Formula & Space group & Functional & Result \\
\hline
Cu$_{3}$AsS$_{4}$ & P-43m, #215 & r2SCAN+D4 & near-Fermi-level density of states (DOS, window half-width ≈ 0.4 eV) 0.336 states/eV per atom \\
Sn$_{2}$Pu & P6/mmm, #191 & PBEsol+SOC & near-Fermi-level density of states (DOS, window half-width ≈ 0.4 eV) 1.892 states/eV per atom; maximum site-projected spin moment 5.054 μ_B; largest orbital moment magnitude on any atom 2.171 μ_B \\